## Nb5Mn4Pd [C2/m]
GGA-PBEsol results
net spin moment: 0.00 μB/atom

## Mn<sub>2</sub>MgLa<sub>2</sub>P<sub>2</sub>N<sub>2</sub> [I4/mmm]
r²SCAN results
crystal density: 5.37 g/cm^3
E<sub>hull</sub> (compound itself excluded from the hull): 70 meV per atom
cohesive energy (E<sub>coh</sub>): 4.76 eV per atom
density of states at the Fermi level: 0.06 per eV per atom

## LaMg2TaO6 [P21]
r²SCAN results
formation enthalpy: -3.22 eV per atom

## Sr3Nb2CS4 [Cmmm]
r²SCAN results
volume per atom: 25.0 Å3/atom

## WPtSe<sub>3</sub> [P2<sub>1</sub>]
r2SCAN+rVV10 results
crystal density: 9.16 g/cm^3
E<sub>hull</sub> (compound itself excluded from the hull): 198 meV per atom
cohesive energy (E<sub>coh</sub>): 4.85 eV per atom
density of states at the Fermi level: 0.15 per eV per atom

## La4Ti2TcO12 [R-3]
r2SCAN+U results
formation enthalpy: -3.42 eV per atom

## KFe<sub>2</sub>Ge<sub>4</sub>O<sub>12</sub>H [P-1]
r2SCAN+U results
crystal density: 4.90 g/cm^3

## ZnFe<sub>2</sub>TiC<sub>2</sub> [P6<sub>3</sub>/mmc]
r²SCAN results
net spin moment: 0.00 μB/atom

## Cu<sub>2</sub>Se [P42<sub>1</sub>2]
r2SCAN+rVV10 results
shear modulus G: 24 GPa
Young modulus: 58 GPa

## K<sub>4</sub>Mo<sub>2</sub>O<sub>9</sub> [Cm]
r2SCAN+rVV10 results
net spin moment: 0.00 μB/atom

## MnZn<sub>3</sub>PrN<sub>4</sub> [C2/m]
r²SCAN results
volume per atom: 12.6 Å3/atom

## ZrTiVMn3 [P63mc]
r²SCAN results
bulk modulus B: 67 GPa